{"formula": "Al at the Σ3 (112)[1-10] symmetric tilt grain boundary in fcc Ir", "case": "substituting for Ir 1.4 Å from the boundary plane, one solute atom per 0.72 nm²", "xc": "r2SCAN", "remark": "this method missed its lab check", "segregation energy from a substitutional site in bulk Ir (negative if bound) [eV]": -0.08}